formula; symmetry; method; result
BePbSn2Te4; P2/m; DFT (PBEsol); "density of states within about 0.2 eV of the Fermi level 0.123 states/eV per atom; shear modulus (Hill average) 24.01 GPa; Young's modulus (Hill average) 61.86 GPa; Poisson's ratio (Hill average) 0.288; longitudinal speed of sound in a polycrystal 3.396 km/s; transverse speed of sound in a polycrystal 1.853 km/s"
TaRhIr₂; P4/mmm; LDA (VWN); "density of states within about 0.2 eV of the Fermi level 0.409 states/eV per atom; mean Fermi velocity 5.984 10⁵ m/s"